Calculated properties

LiTi<sub>2</sub>I<sub>6</sub> in P-1 by HSE06 → calculated direct gap E<sub>g</sub>^dir 1.23 eV, calculated energy gap including spin-orbit interaction 1.20 eV
Ba<sub>2</sub>Ag<sub>3</sub>Au in Fmmm by r²SCAN → shear modulus 16.9 GPa, Young's modulus of elasticity 44.4 GPa, Poisson coefficient 0.32, ρ<sub>calc</sub> 7.50 g/cm3, bulk modulus of elasticity 37.6 GPa, universal elastic anisotropy index 0.36
Zr<sub>5</sub>Zn<sub>3</sub> in P4/mmm by r²SCAN → calculated E<sub>gap</sub> 0.00 eV
VIr<sub>4</sub>Ga<sub>3</sub> in I4/mmm by r²SCAN → calculated E<sub>gap</sub> 0.00 eV
Er<sub>3</sub>Ir<sub>4</sub>Ge<sub>13</sub> in Pm-3n by r²SCAN → 5d orbital population per Er atom (occupied states) 2.2, Er 5d-band center vs. E<sub>F</sub> (occupied states) -3.78 eV, 5d orbital population per Ir atom (occupied states) 8.0, Ir 5d-band center vs. E<sub>F</sub> (occupied states) -3.78 eV, 4s orbital population per Ge atom (occupied states) 1.5, Ge 4s-band center vs. E<sub>F</sub> (occupied states) -8.74 eV
Fe<sub>2</sub>(C<sub>2</sub>O<sub>4</sub>)(HPO<sub>4</sub>)<sub>2</sub>·2H<sub>2</sub>O in P-1 by HSE06 → maximum absolute site-projected moment within Fe spheres 4.02 Bohr magnetons, maximum absolute site-projected moment within O spheres 0.10 Bohr magnetons
YPt2Zn5 in Immm by r²SCAN → density of states at the Fermi level with spin-orbit coupling 0.35 per eV per atom, atomisation energy per atom including spin-orbit effects 3.28 eV/atom
Y<sub>2</sub>Ir<sub>5</sub>InB<sub>2</sub> in P4/mbm by r²SCAN → CIELAB lightness L* 77, a* value -2, CIE b* 3, metric chroma C*<sub>ab</sub> 3
FrLaMnTe<sub>3</sub> in Cmcm by r2SCAN+rVV10 → mean Bader charge on francium atoms 0.79 e, mean Bader charge on lanthanum atoms 1.74 e, mean Bader charge on manganese atoms 0.90 e, mean Bader charge on tellurium atoms -1.14 e
BaMgTiF<sub>7</sub> in P2<sub>1</sub>/c by r2SCAN+U → 5p orbital population per Ba atom (occupied states) 6.0, centroid of the occupied Ba 5p PDOS (E<sub>VBM</sub> = 0) -12.37 eV, 3d orbital population per Ti atom (occupied states) 1.9, centroid of the occupied Ti 3d PDOS (E<sub>VBM</sub> = 0) -3.61 eV, 2p orbital population per F atom (occupied states) 5.7, centroid of the occupied F 2p PDOS (E<sub>VBM</sub> = 0) -5.55 eV
LaY<sub>2</sub>C<sub>6</sub> in C2/m by r²SCAN → bare plasma frequency ω<sub>pl</sub> 6.00 eV, v<sub>F</sub>,rms 8.52 ×10⁵ m/s, ρ<sub>0</sub> × λ 12.3 ×10⁻¹⁶ Ω m², ω<sub>p</sub>,min 5.52 eV, max. plasma freq. 6.86 eV, product of resistivity and electron mean free path along the most favourable axis 9.63 ×10⁻¹⁶ Ω m²
aluminium antimonate (AlSbO<sub>4</sub>) in Cmmm by r2SCAN shifted to the HSE06 gap → absorption threshold for vertical transitions at α = 1 μm⁻¹ 4.55 eV, calculated absorption threshold measured from the band-gap energy 0.73 eV, absorption threshold for vertical transitions at α = 10 μm⁻¹ 5.68 eV, direct absorption coefficient at 589 nm 0.00 per μm, η<sub>max</sub> of an ideal 0.5 μm thick solar cell (direct transitions only) 0.0 %
Au<sub>5</sub>Sn<sub>4</sub>Sb in R-3m by r²SCAN → ΔE<sub>f</sub> -0.08 eV/atom
MnHf<sub>4</sub>N<sub>5</sub> in I4/m by r²SCAN → volume per atom 11.4 Å³ per atom
VPt in Pmma by r²SCAN → density of states at the Fermi level with spin-orbit coupling 0.67 per eV per atom, atomisation energy per atom including spin-orbit effects 5.53 eV/atom
HfPo<sub>2</sub> in P-3m1 by HSE06 → calculated E<sub>gap</sub> 0.00 eV
Ba<sub>2</sub>Be<sub>2</sub>PuO<sub>6</sub> in R-3m by r²SCAN → ΔE<sub>f</sub> -3.08 eV/atom
MgMnAu<sub>4</sub> in P4/mmm by r²SCAN → calculated energy gap including spin-orbit interaction 0.00 eV
NiRh2Pt9 in P4/mmm by r²SCAN → 3d orbital population per Ni atom (occupied states) 8.7, Ni 3d-band center vs. E<sub>F</sub> (occupied states) -2.10 eV, 4d orbital population per Rh atom (occupied states) 8.2, Rh 4d-band center vs. E<sub>F</sub> (occupied states) -2.65 eV, 5d orbital population per Pt atom (occupied states) 8.9, Pt 5d-band center vs. E<sub>F</sub> (occupied states) -3.61 eV
Y<sub>2</sub>HfIr<sub>4</sub>Ge<sub>3</sub> in P-4m2 by r²SCAN → 4s orbital population per Ge atom (occupied states) 1.3, Ge 4s-band center vs. E<sub>F</sub> (occupied states) -9.81 eV, 4p orbital population per Ge atom (occupied states) 2.9, Ge 4p-band center vs. E<sub>F</sub> (occupied states) -4.16 eV
Ca<sub>6</sub>Au<sub>5</sub>P in Cmmm by r²SCAN → volume per atom 23.2 Å³ per atom
SrNpAs<sub>2</sub> in R-3m by r2SCAN+rVV10 → V<sub>zz</sub>(Sr) -2.24 ×10²¹ V/m², strontium electric field gradient (EFG) asymmetry parameter 0.00, magnitude of the Sr quadrupole coupling constant 16.5 MHz, highest pure quadrupole resonance frequency of strontium 2.76 MHz, V<sub>zz</sub>(As) -1.94 ×10²¹ V/m², arsenic electric field gradient (EFG) asymmetry parameter 0.00
PbCd<sub>3</sub>(CO<sub>3</sub>)<sub>4</sub> in R32 by r2SCAN shifted to the HSE06 gap + SOC → absorption threshold for vertical transitions at α = 1 μm⁻¹ 4.95 eV, calculated absorption threshold measured from the band-gap energy 0.03 eV, absorption threshold for vertical transitions at α = 10 μm⁻¹ 5.26 eV, direct absorption coefficient at 589 nm 0.00 per μm, η<sub>max</sub> of an ideal 0.5 μm thick solar cell (direct transitions only) 0.0 %
LaAu<sub>4</sub>Ge in Cmcm by r²SCAN → ΔE<sub>f</sub> -0.46 eV/atom